Calculated properties

formula; space group; system; method; remark; top zone-centre optical mode [cm^-1]
Ge3 Si5; Cm; uniaxial [100] strain of +1.5%; r2SCAN meta-GGA; without LO-TO splitting; 494
marcasite iron ditelluride; Pnnm; uniaxial [010] strain of -2%; PET-OMat-S (machine-learned potential); without LO-TO splitting; 271